First-principles data

Task: estimate the r2SCAN+rVV10 result for non-crystalline HfAlLaTiOx (Hf:Al:La:Ti = 33:25:23:19) (remark: a learned potential made the glass).
Answer: density 6.262 g/cm³, Young's modulus 112 GPa, mean coordination of the cations 5.95, mean bond length 2.139 Å and formation energy -3.56 eV/atom